Computed values

formula	symmetry	case	method	result
NaMg2GaTe4	#31	(010) surface plane	r2SCAN+rVV10	surface energy per unit area 0.3 J/m²
CuTiRuO6	#102	-	r2SCAN meta-GGA	density ρ 5.55 g/cm3; energy above the lowest-energy combination of other phases 52 meV per atom; cohesive energy per atom 5.19 eV atom⁻¹; electronic DOS g(E_F) 0.17 per eV per atom
Hf3C2As2	#166	-	DFT (PBEsol)	net magnetization 0.0 μB per atom
Ta4ReN3	#187	-	r2SCAN meta-GGA	density ρ 16.20 g/cm3; energy above the lowest-energy combination of other phases 235 meV per atom; cohesive energy per atom 7.63 eV atom⁻¹; electronic DOS g(E_F) 0.42 per eV per atom
Sc2NiAl8	#123	-	r2SCAN meta-GGA	E_form -0.5 eV atom⁻¹
Fe2Ga5N7	#44	-	r2SCAN meta-GGA	net magnetization 0.0 μB per atom
K2PbSnBr2Cl4	#14	(100) surface plane	r2SCAN+rVV10	valence band maximum below the vacuum level 6.2 eV
Hf4CdB6Bi	#156	-	PBEsol, for its lowest face	E_surf 0.22 J/m²; work function 4.18 eV
Ti2BO	#141	-	r2SCAN meta-GGA	atomic volume 10 Å³/atom
TaW5TcO21	#4	spin-unpolarized	r2SCAN meta-GGA	density ρ 6.47 g/cm3; cohesive energy per atom 6.30 eV atom⁻¹
Y5Ni10Al2	#8	(310) surface plane, spin-unpolarized	r2SCAN meta-GGA	surface energy per unit area 1.6 J/m²
Rh2Ir2Cu	R-3m	-	r2SCAN meta-GGA	net magnetization 0.0 μB per atom